Calculated properties

1. beta-TeO3: r²SCAN bulk modulus B_0 112 GPa
2. Br2 Ge3 La3 (space group C2/m, no. 12): GGA-PBE formation energy -1.25 eV per atom
3. G-La2Si2O7: DD-r²SCANH with spin-orbit coupling computed bandgap energy 8.50 eV
4. As2 Sr2 Zn1 (space group Pmmn, no. 59): r²SCAN volume 27.1 Å3/atom
5. Te3 Tl4 Zn1 (space group Iba2, no. 45): r²SCAN+rVV10 formation energy -0.34 eV per atom
6. Ag1 In2 Li1 Se4 (space group I-4, no. 82): r²SCAN+rVV10 formation energy -0.76 eV per atom
7. Ag2BiTeI3 (space group Pm): r²SCAN+rVV10 theoretical density 6.36 g/cm3, energy above the convex hull of competing phases 13 meV atom⁻¹, cohesive energy 2.57 eV per atom
8. Lu1 Mn1 Si1 (space group Pnma, no. 62): r²SCAN magnetic moment per atom 0.00 Bohr magnetons per atom
9. Fe1 O3 Ti1 (space group Immm, no. 71): r²SCAN+U magnetic moment per atom 0.40 Bohr magnetons per atom
10. Rb2LiScCl6 (space group Fm-3m): diffusion Monte Carlo on cohesion (with LDA's fixed nodes, against r²SCAN) DMC correction to the cohesive energy -0.01 eV per atom
11. O3 Pt1 Sr1 (space group P63/mmc, no. 194): HSE volume 14.1 Å3/atom
12. Fe1 O6 Os2 (space group P42/mnm, no. 136): r²SCAN+U modulus of rigidity (G) 86.8 GPa, Young's modulus E 233 GPa